First-principles data

BaV13O18 (P-1) was studied in r²SCAN+U, where its magnetic moment equals 0.00 μB per atom.
ordered W$_{0.25}$Mo$_{0.75}$ (Cmcm, no. 63) was studied in r²SCAN, where its volume equals 15.7 Å³ per atom.